DFT results

According to DFT-PBEsol, the (001) surface of O6 Ti2 V1 [No. 58] (12.4 Å thick film) has a work function φ of 3.86 eV.
According to DFT (r2SCAN), the (110) surface of Ag7 Au2 Ga2 [No. 12] (4.6 Å thick film) has a work function φ of 4.34 eV.
At the hybrid DFT (HSE06) level, the (110) surface of Ge3 Y1 [No. 63] (11.8 Å thick film) shows a work function φ of 3.11 eV.
According to hybrid DFT (HSE06), the (100) surface of Ge2 Ir2 Sr1 [No. 139] (6.3 Å thick film) has a work function φ of 3.88 eV.